Simulation summary

r2SCAN+rVV10 run on GaN (11-20) surface, otherwise clean, reaction Cl* + H* → HCl(g) (recombinative desorption) at two bonded surface atoms (Ga-Cl and N-H), 1.14 nm² surface cell (remark: other bonds change too; the saddle covers only part of the step) finished: qB(reacting N, TS) = -1.60 e, qB(reacting Ga, TS) = 1.61 e, qB(reacting H, TS) = 0.35 e, qB(reacting Cl, TS) = -0.33 e